Calculated properties

[HSE06 with spin–orbit coupling] PdSe6Br2 (P-1): σ/τ (undoped, 900 K) = 0.00067 ×10¹⁸ per Ω m s
[HSE06 with spin–orbit coupling] SrMg5Sb4 (P-3m1): σa/τ (undoped, 600 K) = 0.0076 ×10¹⁸ per Ω m s, σa/τ (undoped, 900 K) = 0.14 ×10¹⁸ per Ω m s